Simulation summary

According to r2SCAN+rVV10, a top La atom (originally bonded to 8 Cl) carrying 3 CH3COO (the surface has 3 Cl fewer) on LaCl3 (10-10) surface (1.96 nm² cell) has a La Bader charge of 2.22 e, a total ligand charge by Bader partitioning of -2.21 e, an outward shift of the La atom of -0.01 Å, a d_min(La–surface) of 2.91 Å and a number of surface atoms still bonded to the La atom of 5.